Calculated properties

When Mn₆(PO₄)₄·H₂O (space group No. 9) is calculated with r2SCAN+U, the O 2p electron count per atom (filled states) is 5.1 and the mean energy of the filled oxygen 2p states measured from the valence band edge is -4.20 eV.
We ran DFT-r2SCAN on ZrRhGa5 (space group P4/mmm) and found that its Zr 4d electron count per atom (filled states) is 3.3, its occupied Zr 4d band center relative to the Fermi level is -2.97 eV, its Rh 4d electron count per atom (filled states) is 8.4, its occupied Rh 4d band center relative to the Fermi level is -3.48 eV, its Ga 4s electron count per atom (filled states) is 1.0 and its occupied Ga 4s band center relative to the Fermi level is -7.17 eV.
When CoRh2IrO8 (space group P2/m) is calculated with r2SCAN+U, the O 2p electron count per atom (filled states) is 4.8 and the occupied O 2p band center relative to the Fermi level is -4.64 eV.
We ran DFT-r2SCAN on CeYCu₂O₂Te₂ (space group No. 99) and found that its Te 5p electron count per atom (filled states) is 4.8 and its mean energy of the filled tellurium 5p states measured from the valence band edge is -3.91 eV.
We ran DFT-r2SCAN on Li3NbO4 (space group C2/m) and found that its Nb 4d electron count per atom (filled states) is 2.6, its mean energy of the filled niobium 4d states measured from the valence band edge is -3.71 eV, its O 2p electron count per atom (filled states) is 5.1 and its mean energy of the filled oxygen 2p states measured from the valence band edge is -2.00 eV.
When Mn₄Co₄GeSi₃ (space group No. 6) is calculated with DFT-r2SCAN, the Mn 3d electron count per atom (filled states) is 5.7, the occupied Mn 3d band center relative to the Fermi level is -2.97 eV, the Co 3d electron count per atom (filled states) is 8.0, the occupied Co 3d band center relative to the Fermi level is -2.28 eV, the Ge 4s electron count per atom (filled states) is 1.4 and the occupied Ge 4s band center relative to the Fermi level is -9.98 eV.
When La₂Ru₁₂Si₇ (space group No. 174) is calculated with DFT-r2SCAN, the Si 3p electron count per atom (filled states) is 2.6 and the occupied Si 3p band center relative to the Fermi level is -3.83 eV.
We ran r2SCAN+rVV10 on C₆H₁₈CoHgN₄Sb₂Se₅ (space group No. 2) and found that its Co 3d electron count per atom (filled states) is 7.3, its mean energy of the filled cobalt 3d states measured from the valence band edge is -2.25 eV, its Sb 5s electron count per atom (filled states) is 1.8, its mean energy of the filled antimony 5s states measured from the valence band edge is -8.50 eV, its Sb 5p electron count per atom (filled states) is 2.3 and its mean energy of the filled antimony 5p states measured from the valence band edge is -3.05 eV.
When Y₂TiPt₄Ge₃ (space group No. 115) is calculated with DFT-r2SCAN, the Y 4d electron count per atom (filled states) is 2.0, the occupied Y 4d band center relative to the Fermi level is -2.69 eV, the Ti 3d electron count per atom (filled states) is 2.8, the occupied Ti 3d band center relative to the Fermi level is -2.20 eV, the Pt 5d electron count per atom (filled states) is 8.9 and the occupied Pt 5d band center relative to the Fermi level is -4.15 eV.
When FrLiMgPo2 (space group I-4m2) is calculated with r2SCAN+rVV10, the Po 6p electron count per atom (filled states) is 5.2 and the mean energy of the filled polonium 6p states measured from the valence band edge is -1.21 eV.
We ran DFT-r2SCAN on MgNi₅B₂ (space group No. 71) and found that its Ni 3d electron count per atom (filled states) is 8.8, its occupied Ni 3d band center relative to the Fermi level is -2.22 eV, its B 2p electron count per atom (filled states) is 2.8 and its occupied B 2p band center relative to the Fermi level is -4.49 eV.
We ran r2SCAN+rVV10 on C₂₂H₃₀N₄O₂ (space group No. 2) and found that its C 2p electron count per atom (filled states) is 2.8, its mean energy of the filled carbon 2p states measured from the valence band edge is -5.79 eV, its H 1s electron count per atom (filled states) is 0.6, its mean energy of the filled hydrogen 1s states measured from the valence band edge is -6.06 eV, its O 2p electron count per atom (filled states) is 4.6 and its mean energy of the filled oxygen 2p states measured from the valence band edge is -5.62 eV.